Simulation summary

With TASK on r2SCAN geometries, we obtain for Zn2SnO4 (P4122) with Ge on 12.5% of the Zn sites (3.1×10²¹ cm⁻³) (periodic array of neutral dopants, site beside 4 O, at the undoped r2SCAN lattice, site symmetry 2, no spin-orbit coupling) (remark: not checked against measurements; another form is close in energy, and other methods may prefer it; the conduction band edge is ill-defined) a doping-induced shift of the lowest level of the split conduction band edge of -1.716 eV, a spectral weight of the lowest level formed by splitting of the conduction band edge E_c of 48 %, a conduction band edge shift ΔE_c on doping (second-lowest split level) of 0.882 eV and a Bloch spectral weight of the next-to-lowest level of the split CB edge of 48 %.